Calculations on ordered HfNi₄As₁.₅P₀.₅ [No. 38] with PET-OMat-S (machine-learned potential) yield an incompressibility of 177 GPa.
With SevenNet-l3i5 (machine-learned potential), we obtain for Zn₂SeO [No. 65] an incompressibility of 70 GPa.